(110) zinc-blende AlN surface, 10.8 Å film
functional: PBE
remark: doubtful: it includes the strain energy of another functional's geometry
E_surf: 2.4 J/m²

Sc2AlAs3 in Immm, (001) surface, 11.5 Å film
functional: PET-OMat-S (machine-learned potential)
E_surf: 1.0 J/m²

InN (indium nitride), (10-10) facet, 6.1 Å film
functional: r2SCAN
E_surf: 1.3 J/m²

Tl2WCl6 in Fm-3m, (111) surface, 17.4 Å film
functional: PBE
average nearest-neighbour interatomic distance: 2.600 Å
separation of the film's two opposite outermost atomic planes: 14.43 Å
shortest interatomic distance: 2.367 Å

ordered Ta0.5Nb0.5As in Imm2, No. 44
functional: LAK
remark: doubtful: it includes the strain energy of another functional's geometry
heat of formation: -0.6 eV per atom

Ba3GaN3 (barium gallium nitride) in P63/m, No. 176, (0001) facet, 8.5 Å film
functional: PBE0@PBE
conduction band minimum below the vacuum level: 1.8 eV

(100) AlGa2PAs2 surface in Imm2, No. 44, 4.0 Å film
functional: SevenNet-l3i5 (machine-learned potential)
E_surf: 0.6 J/m²

PtPdSi2 (platinum palladium silicide) in Pmn21, No. 31, (010) facet, 11.1 Å film
functional: r2SCAN
work function: 4.9 eV

ordered Ta2.5Nb0.5Sb in P-4m2, No. 115
functional: MACE-MPA-0 (machine-learned potential)
Hill shear modulus: 80.22 GPa
modulus of elasticity (Hill average): 217.5 GPa
highest Γ-point phonon frequency of the simulation cell: 214.3 1/cm
mixing enthalpy with respect to Pm-3n Nb3Sb and Pm-3n Ta3Sb: -2.487 meV/atom
ν_VRH: 0.356
aggregate compressional wave velocity V_P: 5.081 km s⁻¹

HfSiSe in Pmmn, No. 59, neutral Se-site vacancy, under -1% of biaxial strain in the (100) plane, 24-atom cell
functional: PBEsol
remark: doubtful: the result may have an error that comes from the set-up or the analysis
mean outward relaxation of the nearest neighbours around the defect: -0.023 Å

(11-20) ordered TiSe0.5S0.5 surface in P-6m2, No. 187, 8.2 Å film
functional: vdW-DF-cx
remark: doubtful: it includes the strain energy of another functional's geometry
E_surf: 1.5 J/m²

Ta2NbN3 in Cm
functional: PBEsol
a-axis length: 7.653 Å
b lattice parameter: 2.927 Å
unit-cell edge length c: 5.824 Å
interaxial angle β in the conventional cell: 102.0 deg

BaSrTi2O6 (barium strontium titanium oxide) in I4mm, No. 107, neutral O-site vacancy (6-fold site), 40-atom cell
functional: optB88-vdW
calculated max. energy gap near E_F: 2.031 eV
calculated E_gap (HOMO-LUMO): 0.000 eV
observed: Ba0.5Sr0.5TiO3 (alloy, Pm-3m): optical gap 3.96 eV (film)

Fe2Ni3 in R-3m
functional: PBEsol
volume: 11 Å3/atom

In4BAs2Sb3 in Cm, Sn substituting for In (next to 4 Sb), 1 in 12
functional: PBEsol
substitution energy: 0.4 eV

Hf6S10TeSe, ultrathin sheet
functional: LDA
remark: doubtful: it includes the strain energy of another functional's geometry
heat of formation: -1.5 eV per atom